First-principles data

crystal & system & method & result \\
\hline
BaSe$_4$TiZn & (100) thin film, about 12 Å thick (on the ordered crystal's own axes) & HISS & ionization potential (IP) 6.66 eV \\
B20 AlPt & (001) face, 9.7 Å film & DFT-PBEsol & surface energy γ 1.65 J m⁻² \\